DFT results

We ran TM on RuCo2Rh6 (space group Immm) and found that its calculated band gap is 0.00 eV. When Ca4MoW2SeO16 (space group P2) is calculated with mBJ, the calculated band gap is 4.25 eV. When the (100) face of TaPd8 (space group I4/mmm) (film thickness 12.4 Å) is calculated with BLYP, the calculated band gap is 0.00 eV. We ran HSE on the (101) face of Mg3PtAu2 (space group P4/mmm) (film thickness 9.1 Å) and found that its calculated band gap is 0.00 eV. We ran HSE on the (100) surface of BaPt2Zn2 (space group I4/mmm) (6.5 Å film) and found that its calculated band gap is 0.00 eV. We ran PBEsol+DMFT on ZrFe2OsB2 (space group Cmmm) and found that its calculated band gap is 0.00 eV. When ordered Mg0.5Hg0.5O (space group R-3m) is calculated with TASK, the calculated band gap is 3.05 eV. We ran HSE06+D3(BJ) on InGa5Te4S2 (space group Cm) and found that its calculated band gap is 1.58 eV. We ran HSE on the (010) face of Zr5CN4 (space group Immm) (film thickness 4.6 Å) and found that its calculated band gap is 0.00 eV. When the (110) surface of MgIrRhAl (space group F-43m) (10.7 Å film) is calculated with vdW-DF2, the calculated band gap is 0.00 eV. We ran GW (G0W0@r2SCAN) on Mg2Sn2GeO8 (space group C2) and found that its calculated band gap is 5.01 eV. We ran r²SCAN on Hf2NbGe2 (space group P4/mbm) and found that its calculated band gap is 0.00 eV.